Simulation summary

intermediate in the aqueous cleavage of the Ge-O bond of Ge(OH)3-OSiH3 (a cluster model of SiGe's oxide) by water, 1 further explicit water, in pure water, associative path; at this point: adduct / ωB97M-V/SMD//B3LYP-D4 / Ge(central)–O(leaving) Wiberg index: 0.64 / net atomic charge of the germanium centre from intrinsic atomic orbitals: 1.74 e / IAO charge on the leaving O: -1.00 e
first transition state for H₂O₂ with an intact O-O bond cleaving the Ge-O linkage of Ge(OGeH₃)(OH)₂-OGeH₃, a GeO₂ cluster model, in aqueous solution, 3 further explicit waters, etchant at 1 mol/L, associative path; at this point: Ge-O forms and H transfer / ωB97M-V/SMD//B3LYP-D4 / Ge(central)–O(leaving) Wiberg index: 0.71 / net atomic charge of the germanium centre from intrinsic atomic orbitals: 1.70 e / IAO charge on the leaving O: -0.92 e / WBI of the forming Ge–O bond: 0.39